Computed values

r2SCAN+rVV10 run on RbS3SiTl (C2/m) finished: net moment = 0.00 μB per atom
r2SCAN+rVV10 run on BeS5Zn4 (I-4) finished: net moment = 0.00 μB per atom
DFT (r2SCAN) run on Se3SrV (P21) finished: volume = 25.1 Å³ per atom
an independent-particle absorption spectrum (r2SCAN, shifted to HSE06's gap) run on MgS5Zn4 (P3m1) finished: computed height of the onset of absorption above the band gap = 0.07 eV, birefringence at 589 nm = 0.008, refractive index at 589 nm = 2.30
Boltzmann equation in r2SCAN run on AlCa3Sb3 (Pnma) finished: share of the lattice thermal conductivity that is tunnelling between modes at 300 K by the Boltzmann equation in r2SCAN = 9.21 %, ratio of the best direction's lattice thermal conductivity to the worst's at 300 K by the Boltzmann equation in r2SCAN = 2.49, lattice thermal conductivity in its worst direction at 300 K by the Boltzmann equation in r2SCAN = 1.02 W/(m K), mean width of the phonons, as a share of their frequency, at 300 K by the Boltzmann equation in r2SCAN = 1.70 %, mean lattice thermal conductivity in r2SCAN at 300 K = 1.7 W/(m K)
DFT (r2SCAN) run on Sc4Se3Tl (P63/mmc) finished: volume = 21.6 Å³ per atom
r2SCAN+rVV10 run on CsSb2S4 (P-1) finished: net moment = 0.00 μB per atom
hybrid DFT (HSE06) run on CuO6Sr2Te (I4/m) (remark: without scattering by spins) finished: lattice thermal conductivity along a at 300 K by the Boltzmann equation in HSE06 = 2.27 W/(m K), lattice thermal conductivity along b at 300 K by the Boltzmann equation in HSE06 = 2.27 W/(m K), lattice thermal conductivity along c at 300 K by the Boltzmann equation in HSE06 = 1.73 W/(m K), mean lattice thermal conductivity with one isotope of each element at 300 K by the Boltzmann equation in HSE06 = 2.10 W/(m K), lattice thermal conductivity in its best direction at 300 K by the Boltzmann equation in HSE06 = 2.27 W/(m K)